Within DFT (PBE), Ti2GaAl (space group Pmmm) (+2% biaxial strain in the (001) plane) is found to have a volume of 16.4 Å³ per atom.

Ba2ZrSnO6 (space group No. 123) was studied in DFT-LDA, where its electron effective mass equals 0.40 electron masses.